DFT results

Task: estimate the PBE result for neutral O(i) in Ti5C2N3 (R-3m, no. 166) (40-atom supercell).
Answer: D(E) averaged from about 0.4 eV below to about 0.4 eV above EF 0.320 states/eV per atom

Task: estimate the PBE result for a (110) slab of CoRuSi4 (C2/m, no. 12) (7.1 Å thick film) (remark: doubtful: it includes the strain energy of another functional's geometry).
Answer: surface energy γ 1.73 J/m^2

Q: What does r2SCAN give for ordered Sn0.5Ge2.5N4 (Pm, no. 6)?
A: The average distance from Ge to its 4 nearest neighbors is 1.852 Å.

Task: estimate the LDA result for SnSi2C3 (Imm2).
Answer: effective mass of electrons 0.29 m0

Q: What does PBEsol give for a (001) slab of MnP-type CrP (5.9 Å thick film) (remark: doubtful)?
A: The D(E) averaged from about 0.2 eV below to about 0.2 eV above EF is 1.265 states/eV per atom.

Q: What does r2SCAN give for ordered Sn0.375Si0.125Ge0.5 (Cm, no. 8)?
A: The lattice constant a is 15.60 Å, the unit-cell parameter b is 4.234 Å and the length of lattice vector c is 7.310 Å.

Task: estimate the LAK result for HfTiN2 (P-3m1).
Answer: D(E) averaged from about 0.4 eV below to about 0.4 eV above EF 0.352 states/eV per atom

Task: estimate the MACE-MPA-0+D3(BJ) (machine-learned potential) result for Ge(Ga) (next to 1 In and 3 Se) in Ga3InSe3S (P3m1, no. 156) (substituted fraction x = 1/12).
Answer: substitution energy 0.96 eV